{"formula": "free pair of neutral lutetium and lead atoms", "case": "lowest electronic state found, relative to the separated-atom limit", "xc": "scalar-relativistic r2SCAN", "remark": "not checked against measurements; lacks spin-orbit coupling, which matters here", "interaction energy (2 Å apart) [eV]": 4.649, "interaction energy (2.2 Å apart) [eV]": 0.857, "interaction energy (2.4 Å apart) [eV]": -0.944, "interaction energy (2.6 Å apart) [eV]": -1.712}
{"formula": "free pair of neutral osmium and iridium atoms", "case": "lowest electronic state found, relative to the separated-atom limit", "xc": "scalar-relativistic CCSD(T)", "remark": "not checked against measurements; lacks spin-orbit coupling, which matters here", "interaction energy (1.1 Å apart) [eV]": 182.5, "interaction energy (1.2 Å apart) [eV]": 109.9, "interaction energy (1.3 Å apart) [eV]": 65.03, "interaction energy (1.4 Å apart) [eV]": 37.42, "interaction energy (1.5 Å apart) [eV]": 20.48, "interaction energy (1.6 Å apart) [eV]": 10.18}
{"formula": "free pair of neutral osmium and thallium atoms", "case": "lowest electronic state found, relative to the separated-atom limit", "xc": "scalar-relativistic ωB97M-V", "remark": "not checked against measurements", "interaction energy (1 Å apart) [eV]": 352.0, "interaction energy (1.1 Å apart) [eV]": 224.6}